{"compound": "AlTiW2O8", "space_group": "P-1", "method": "r2SCAN+U shifted to the HSE06 gap", "n(589 nm) at 31° from c": 2.25, "refractive index for 589 nm light polarised at an angle of 42° to the b-axis": 2.43, "refractive index for 589 nm light polarised at an angle of 50° to the b-axis": 2.54}
{"compound": "orthorhombic Rb2Ag2TiSe4", "space_group": "C222", "method": "r2SCAN+rVV10 shifted to the HSE06 gap", "refractive index along the a axis at 589 nm": 2.59, "index of refraction for b-polarized light (589 nm)": 2.56, "c-axis refractive index at 589 nm": 2.56}
{"compound": "triclinic C10H10O4", "space_group": "P-1", "method": "r2SCAN+rVV10 shifted to the HSE06 gap", "index of refraction at 589 nm along a principal axis tilted 29° from a": 1.76, "n(589 nm) at 6° from c": 2.11, "refractive index for 589 nm light polarised at an angle of 19° to the b-axis": 2.30}
{"compound": "monoclinic Li3MnCr2S6", "space_group": "C2/m", "method": "r2SCAN shifted to the HSE06 gap", "refractive index at 589 nm for light polarized nearly perpendicular to the ab plane": 2.59, "index of refraction for b-polarized light (589 nm)": 3.02, "index of refraction at 589 nm along a principal axis tilted 9° from a": 3.28}
{"compound": "orthorhombic Tl2PdI2Cl2", "space_group": "Pmm2", "method": "r2SCAN+rVV10 shifted to the HSE06 gap", "refractive index along the a axis at 589 nm": 2.15, "index of refraction for b-polarized light (589 nm)": 2.61, "c-axis refractive index at 589 nm": 2.43}
{"compound": "orthorhombic Na4Ba3As4", "space_group": "Immm", "method": "r2SCAN+rVV10 shifted to the HSE06 gap", "refractive index along the a axis at 589 nm": 3.33, "index of refraction for b-polarized light (589 nm)": 3.35, "c-axis refractive index at 589 nm": 3.22}
{"compound": "triclinic ferric phosphate", "space_group": "P-1", "method": "r2SCAN+U shifted to the HSE06 gap", "refractive index for 589 nm light polarised at an angle of 25° to the b-axis": 1.77, "n(589 nm) at 39° from c": 1.81, "index of refraction at 589 nm along a principal axis tilted 35° from a": 1.81}
{"compound": "trigonal EuIr2P2", "space_group": "P3_221", "method": "r2SCAN shifted to the HSE06 gap", "refractive index for 589 nm light polarised normal to the c axis": 4.34, "c-axis refractive index at 589 nm": 3.87}
{"compound": "triclinic Gd3NbO7", "space_group": "P-1", "method": "r2SCAN shifted to the HSE06 gap", "n(589 nm) at 32° from c": 2.12, "index of refraction at 589 nm along a principal axis tilted 44° from a": 2.13, "refractive index for 589 nm light polarised at an angle of 30° to the b-axis": 2.17}
{"compound": "SrLaCuSe3", "space_group": "P21/m", "method": "r2SCAN+rVV10 shifted to the HSE06 gap", "index of refraction at 589 nm along a principal axis tilted 37° from a": 2.63, "n(589 nm) at 48° from c": 2.77, "index of refraction for b-polarized light (589 nm)": 2.79}
{"compound": "orthorhombic Rb5As2Br2", "space_group": "Cmce", "method": "r2SCAN+rVV10 shifted to the HSE06 gap", "refractive index along the a axis at 589 nm": 2.09, "index of refraction for b-polarized light (589 nm)": 2.27, "c-axis refractive index at 589 nm": 2.27}
{"compound": "monoclinic Y4AlSiO8N", "space_group": "P2_1/c", "method": "r2SCAN shifted to the HSE06 gap", "index of refraction at 589 nm along a principal axis tilted 34° from a": 1.86, "index of refraction for b-polarized light (589 nm)": 1.88, "n(589 nm) at 53° from c": 1.89}
{"compound": "K5Te3", "space_group": "I4/m", "method": "r2SCAN+rVV10 shifted to the HSE06 gap", "refractive index for 589 nm light polarised normal to the c axis": 2.09, "c-axis refractive index at 589 nm": 2.59}
{"compound": "monoclinic ordered Sr0.5Ca1.5NBr", "space_group": "Pm", "method": "r2SCAN shifted to the HSE06 gap", "refractive index along the a axis at 589 nm": 2.17, "index of refraction for b-polarized light (589 nm)": 2.17, "refractive index at 589 nm normal to the ab plane": 2.20}
{"compound": "orthorhombic bismuth pyrotitanate", "space_group": "Ima2", "method": "r2SCAN shifted to the HSE06 gap", "refractive index along the a axis at 589 nm": 2.53, "index of refraction for b-polarized light (589 nm)": 2.50, "c-axis refractive index at 589 nm": 2.52}
{"compound": "monoclinic Bi12MnO20", "space_group": "C2", "method": "r2SCAN+U shifted to the HSE06 gap", "index of refraction for b-polarized light (589 nm)": 2.37, "refractive index along the a axis at 589 nm": 2.38, "refractive index at 589 nm normal to the ab plane": 2.41}